Simulation summary

At the LMBJ level, strontium stannate (SrSnO3) (Imma) (+2% biaxial strain in the (100) plane) shows an electron effective mass m* of 0.36 m_e.

At the DFT-HSE06 level, chalcopyrite silver gallium selenide shows an electron effective mass m* of 0.12 m_e.

At the DFT-r2SCAN level, Ba3H14SrZn3 (P31m) shows an electron effective mass m* of 0.88 m_e.

According to DFT-HSE06, lithium tetraselenophosphate (Li3PSe4) (Pmn21) (-1.6% biaxial strain in the (010) plane) (remark: doubtful) has an electron effective mass m* of 0.63 m_e.

At the SCAN level, ordered In0.6Al0.4P0.2Sb0.8 (C2) shows an electron effective mass m* of 0.05 m_e.

According to rev-vdW-DF2, Ga2In4SSe5 (P3m1) (at 4 GPa) has an electron effective mass m* of 0.07 m_e.

At the DFT-PBEsol level, MgCd3Te4 (I-42m) (+0.75% biaxial strain in the (110) plane) shows an electron effective mass m* of 0.09 m_e.

At the rev-vdW-DF2 level, C14H4Se12 (P21) (remark: doubtful) shows an electron effective mass m* of 5.16 m_e.

At the rVV10 level, C10H14O4Pt (P-1) (remark: doubtful) shows an electron effective mass m* of 2.80 m_e.

At the DFT (LDA) level, C7H5Br2NO2 (P-1) (remark: doubtful) shows an electron effective mass m* of 6.19 m_e.

At the SG4 level, lithium hexafluorotantalate (LiTaF6) (P42/mcm) shows an electron effective mass m* of 3.75 m_e.

According to rVV10, Ge2O6Pb3Zn (P4mm) (remark: doubtful) has an electron effective mass m* of 0.46 m_e.

According to DFT-r2SCAN, ordered AlP0.5Sb0.5 (I-42d) (-1.6% uniaxial strain along [100]) has an electron effective mass m* of 0.35 m_e.

At the DFT-PBEsol level, stannite copper zinc silicon sulfide shows an electron effective mass m* of 0.20 m_e.

According to DFT-PBEsol, ordered Ga0.875Al0.125Te0.25Se0.75 (P3m1) (+2% uniaxial strain along [1-100]) has an electron effective mass m* of 0.10 m_e.

According to DFT-PBEsol, Cd2PbS3 (P-3m1) (on the lattice of Mg2PbS3) (remark: doubtful: the gap is so narrow that the bands may be inverted) has an electron effective mass m* of 0.22 m_e.